Computed values

At the DFT-r2SCAN level, a free-standing (110) nanofilm (thickness 0.7 nm) of Ta (tantalum) [#229] (3 atomic layers) shows a density of states at the Fermi level of 1.28 states/(eV atom).

According to DFT-PBEsol, the band of the antisymmetric deformation of CH3 bonded to Si (6 modes per cell) at the reacting site after the step O-H* + SiMe3(NMe2) → O-SiMe3* + HNMe2 on hydroxylated α-Al2O3(0001) (15.3 bridging OH/nm²) (1.4 nm² cell) (remark: not checked against measurements; the product may have lower forms) has an infrared intensity (per cell, field normal to the surface) of 8.0 km/mol.

At the RPBE level, a Si dangling bond (backed by two Si and one O) near the interface of SiO2 on Si(001) (model 3) (0.7 Å into the Si from interface 2, total charge 0, reaction: Si• + HF → Si-F + H) (remark: one path at one site in one model; the released atom ends up bonded, not free; not checked against measurements) shows an energy of the initial state relative to the neutral dangling bond alone and HF in the gas of 0.82 eV, an energy of the final state relative to the neutral dangling bond alone and HF in the gas of 0.02 eV and a reaction energy from separated reactants to separated products of 0.63 eV.

At the DFT-r2SCAN level, H interstitial near the amorphous HfO2/amorphous InGaZnO4 interface (5.8 Å into the amorphous InGaZnO4 from interface 2, bonded to 1 O at charge +1, bonded to 1 O at charge -1) (remark: one site in one model; shallow levels aren't counted) shows a stable charge across the gap of amorphous InGaZnO4 of 1 e.